Calculations on a 2-atom Sb cluster on W(110), with half a layer of O in threefold hollows (2×1) (lowest flat-lying form) with r2SCAN+rVV10 yield a shortest Sb-Sb distance within the cluster of 2.91 Å, a shortest distance to a surface W atom of 2.75 Å, a net Bader charge on the cluster of -0.05 e, a net Hirshfeld spin moment on the cluster of 0.0 μB and an adhesion energy against the free cluster frozen in this shape (positive if bound) of 4.63 eV.
With r2SCAN, we obtain for V_Ga at the Ga core of the full 60° dislocation in As1 Ga1 (space group F4̄3m) (Burgers vector 1/2⟨110⟩, line along ⟨110⟩, glide plane (111), core structure: glide set, with a 5/7 ring and a single period, one defect per 16.0 Å of line) (remark: this method missed its lab check in Si; includes the potential of a charged line, which depends on the cell) a binding energy to the dislocation (positive if they attract, Fermi level 0.16 eV above the valence band) of 2.52 eV and a binding energy to the dislocation (positive if they attract, Fermi level 0.72 eV above the valence band) of 1.86 eV.
Calculations on the ligand transfer F* + SOCl2 → Cl* + SOFCl, which hands Cl to a top Zr atom (originally bonded to 5 F and 3 O) on fluorinated (1̄11) surface of monoclinic ZrO₂ with 18.0 F atoms per nm² (A = 1.33 nm² per surface cell) with rev-vdW-DF2//r2SCAN+rVV10 (remark: not checked against measurements; other bonds change too; the ligand ends on another atom; the starting site has a lower form; the surface is metastable, as it has a lower form) yield a reaction energy (from the separated reactants to the separated products) of 0.42 eV.
Calculations on Cr/Pt(100), single adatom at a close-packed step with transition-state theory on RPBE with r2SCAN+rVV10's prefactor (remark: the same calculation in r2SCAN+rVV10 missed its lab check on barriers; the prefactor is assumed, and may be tenfold off) yield a rate per path of descending the step by exchange (25 °C) of 35000 s⁻¹, a rate per path of descending the step by exchange (100 °C) of 1.5e+06 s⁻¹, a rate per path of descending the step by exchange (250 °C) of 1.1e+08 s⁻¹ and a rate per path of descending the step by exchange (400 °C) of 1.3e+09 s⁻¹.
With HSE06, we obtain for O-vacancy defect in an a-In-Sn-O film composition of In:Sn = 1:1 (atomic) (mean over 3 sampled sites, local environment of O: 1 In + 3 Sn) (remark: a learned potential made the glass; not checked against measurements) a lowest single-hop barrier (charge +2, the vacancy moves) of 0.74 eV.
Calculations on the gas-phase protolysis Cu(P(CH3)3)(acac) + HCOOH → Cu(P(CH3)3)(HCOO) + Hacac (Hacac: acetylacetone (enol), acac: acetylacetonate) with ωB97X-D3(BJ) yield a H-O distance (new bond in the second product) of 1.01 Å and a H-O Mayer bond order (new bond in the second product) of 0.86.
Calculations on C on O's site with added H near the interface of amorphous SiO2 on amorphous InGaZnO4 (1.2 Å into the amorphous SiO2 from interface 1) with HSE06 (remark: one site in one model; one charge is only metastable; the passivant doesn't stay bonded at the defect; the defect moves or rebonds away from this site; includes a wider rearrangement of the stack; an unsure charge correction; this method missed its lab check) yield a transition level above valence band of amorphous InGaZnO4 (+5/+4) of 2.70 eV.
With optB88-vdW//rev-vdW-DF2, we obtain for adsorbed SiH₃Cl on NiSi(111) (mixed Ni/Si termination, CH₂CHCH₂ precoverage 1.7 nm⁻²) (lateral cell area: 1.16 nm²) (remark: the same calculation in rev-vdW-DF2 missed its lab check on clean surfaces; it binds differently on the clean surface) a change in adsorption energy from the clean surface (positive if weaker) of -0.03 eV.
Calculations on (CH₃)₃CNH₂(ads) → CH₃C(CH₂)(CH₃)NH₂(ads) + H(ads) on Ru(0001) with 1.3 nm⁻² of preadsorbed 2,4-dimethylpentadienyl (1.59 nm² cell, dmpd: 2,4-dimethylpentadienyl) with harmonic transition-state theory on rev-vdW-DF2 (remark: this method missed its lab check on clean surfaces' barriers; any barrier to entering the layer is left out; may be too fast, as any rise to the separated fragments isn't counted) yield a log10 of the reaction probability per collision from the gas (300 °C, if the layer doesn't block it) of 0.0.
With PBEsol on HSE06 geometries, we obtain for the point defect Li_Ga in monoclinic Ga₂O₃ (charge -1, spin 1/2, on the Ga site with 4 O at a mean 1.84 Å, about Cs symmetry, nucleus: Ga with 6 O at 1.93 to 2.10 Å, 2.01 Å from the atom with the most spin, mean of 2 alike) a quadrupole coupling eQVzz/h of ⁶⁹Ga of 10.9 MHz and a net spin on the atom (in its Voronoi cell) of -0.005 electrons.
Calculations on the decomposition of CHCHC* to CHC* + CH* on Si-covered Ru/Si-terminated RuSi(110) (CsCl structure type) at 14.4 Si/nm² (lateral cell area: 0.97 nm²) with r2SCAN+rVV10//rev-vdW-DF2 (remark: the same calculation in rev-vdW-DF2 missed its lab check on clean surfaces' barriers; the surface itself rearranges; an adsorbed state may be short-lived; the barrier may be far too high, as the path may not begin at the reactant's lowest pose; the products may have a lower form, or attract) yield a reverse activation barrier from the separately adsorbed products of 2.08 eV.
With HSE06 on r2SCAN geometries, we obtain for a missing phosphorus atom at the indium-terminated core of the 30° Shockley partial in In1 P1 (space group F4̄3m) (Burgers vector 1/6⟨112⟩, line along ⟨110⟩, glide plane (111), core structure: glide set, with its core atoms paired along the line, one defect per 16.7 Å of line) (remark: the same calculation in r2SCAN missed its lab check in Si; the core shifts or is rebuilt, so it depends on the defects' spacing; includes the potential of a charged line, which depends on the cell) a binding energy to the dislocation (positive if they attract, Fermi level 0.83 eV above the valence band) of 1.03 eV and a binding energy to the dislocation (positive if they attract, Fermi level 1.33 eV above the valence band) of 1.04 eV.
With PBEsol on HSE06 geometries, we obtain for the point defect Zn_Ge in tetragonal GeO₂ (charge 0, spin 1, about Cs symmetry, nucleus: O with 2 Ge at 1.87 to 1.91 Å and 1 Zn at 1.97 Å, 3.07 Å from the atom with the most spin) (remark: another electronic state than HSE06's) an isotropic ¹⁷O hyperfine coupling a of -11.6 MHz, an axial ¹⁷O hyperfine coupling b (A∥ = a + 2b) of -10.8 MHz, a quadrupole coupling eQVzz/h of ¹⁷O of 7.32 MHz and a net spin on the atom (in its Voronoi cell) of 0.214 electrons.
With r2SCAN, we obtain for an O atom (bonded to 1 In and 3 Zn at 1.97 to 2.26 Å) in a-In–Ga–Zn–O with cation ratio In:Ga:Zn = 1:1:4 (pristine, quenched model 5) (remark: such values missed their lab check; a learned potential made the glass) a quadrupole coupling C_Q of ¹⁷O of 2.66 MHz and a field-gradient asymmetry η of 0.17.
With RPBE on r2SCAN+rVV10 geometries, we obtain for a shorted capacitor of tetragonal (P42/nmc) ZrO2 (100) between Ru(0001) electrodes (8 cation planes thick, clamped to the polar phase's lattice, pseudocubic indices, fourfold axis in the plane along the polar phase's long axis, hcp Ru strained to fit the film, abrupt single-domain model) (remark: not checked against measurements; the electrode is strained by up to 5.5%; the film's middle turned polar) an out-of-plane electric field in the film (magnitude) of 1.2 MV/cm.
Calculations on an antiparallel bilayer of GaSe-type AlTe with its upper layer shifted 5/12 of the cell's long diagonal from AbbA AccA stacking (sites lettered from the bottom, anions in capitals, AbbA BaaB is at 1/3) with r2SCAN+rVV10 (remark: not checked against measurements) yield an energy relative to AbbA BaaB stacking of 9.06 meV per unit cell and an interlayer spacing between the facing atomic planes of 3.687 Å.